The initial uptake of MoO2Cl2 after the inhibitor pyridine (100 Pa; a full layer wherever it stays) on Cu(111) (clean) vs. a-HfO2 (6.7 OH nm⁻²) (precursor at 10 Pa) was studied in transition-state theory on rev-vdW-DF2//r2SCAN+rVV10 (no better than guessing on published processes) (remark: this method missed its lab check on sticking probabilities; first steps on ideal surfaces, not a film's selectivity; one patch of a glass that a learned potential made; the limits are for a further step that takes 1 s or no time; this approach missed its lab check on selectivity), where its lower limit of log10 of the uptake rate on Cu(111) over that on HfO2 (250 °C) equals -6.0, its lower limit of log10 of the uptake rate on Cu(111) over that on HfO2 (400 °C) equals -8.4, its lower limit of log10 of the uptake rate on Cu(111) over that on HfO2 (550 °C) equals -9.5, its upper limit of log10 of the uptake rate on Cu(111) over that on HfO2 (250 °C) equals 0.0, its upper limit of log10 of the uptake rate on Cu(111) over that on HfO2 (400 °C) equals -0.1 and its upper limit of log10 of the uptake rate on Cu(111) over that on HfO2 (550 °C) equals -0.1.